When KRbH2F4 (I422, tetragonal) (at p = 4 GPa) is calculated with hybrid DFT (HSE06), the calculated minimum direct energy gap is 9.528 eV. We ran PET-OMAD-S (machine-learned potential) on CaZnAgSi2 (I-4m2, tetragonal) and found that its compression modulus is 81 GPa. When BaLaTe2 (R-3m) is calculated with SOGGA, the DOS within ~0.2 eV of E_F is 0.471 states/eV per atom and the mean Fermi speed is 5.608 10⁵ m/s. When Hf2SnC (R3m, rhombohedral) is calculated with DFT (PBEsol), the volume per atom is 17 Å³/atom. When AlB2P3 (P3m1, trigonal) (at p = 8 GPa) is calculated with DFT (r2SCAN), the volume per atom is 14 Å³/atom. We ran DFT (r2SCAN) on ordered In0.2Al0.8P (Imm2, orthorhombic) (applied [100]–[001] shear of +2.25%) and found that its strain energy per atom is 2.092 meV atom⁻¹ and its tangential stress is 1.388 GPa. When In3AlP2N2 (Cmm2, orthorhombic) is calculated with hybrid DFT (HSE06) (remark: doubtful: it includes the strain energy of another functional's geometry), the formation enthalpy is -0.2 eV per atom. We ran DFT (r2SCAN) on LuNbO4 (Pban, orthorhombic) (remark: without LO-TO splitting) and found that its highest phonon wavenumber at q = 0 (without LO–TO splitting) is 786 cm⁻¹. We ran vdW-DF on In4SSe3Te2 (R3m, rhombohedral) and found that its DOS within ~0.2 eV of E_F is 0.207 states/eV per atom. We ran DFT-LDA on In2Al3P4Sb (R3m, rhombohedral) and found that its calculated minimum direct energy gap is 0.522 eV. When MoP4 (C2/c, monoclinic) is calculated with TM, the volume per atom is 16 Å³/atom. We ran DFT (PBEsol) on D019 YAl3 (P63/mmc, hexagonal) and found that its DOS within ~0.2 eV of E_F is 0.378 states/eV per atom. We ran HSEsol on Y2NiZnSi2 (Pmm2, orthorhombic) (at p = 10 GPa) and found that its calculated energy gap is 0.0 eV. When HfNbN2 (Pmma, orthorhombic) is calculated with PET-OMat-S (machine-learned potential), the polycrystalline shear modulus in the Voigt-Reuss-Hill approximation is 144.7 GPa, the Young's modulus E in the Hill approximation is 370.5 GPa, the Poisson's ratio (Voigt–Reuss–Hill average) is 0.280, the aggregate compressional wave velocity V_P is 6.564 km s⁻¹, the polycrystalline transverse sound velocity is 3.627 km s⁻¹ and the Debye characteristic temperature from elastic data is 536.2 K. We ran DFT (r2SCAN) on HgP2 (P63/mmc) (remark: doubtful: it relaxed to a cell whose proportions differ from the given one's by over 8%) and found that its lowest optical phonon frequency at Γ (imaginary shown as negative) is 12.03 cm⁻¹. When Nb (+0.75% axial strain in the [001] direction) is calculated with PBEsol+DMFT, the largest persistent d-electron local moment in the paramagnet is 0.150 μB, the largest unscreened (instantaneous) d-shell local moment is 1.744 μB and the m*/m_band is 1.123.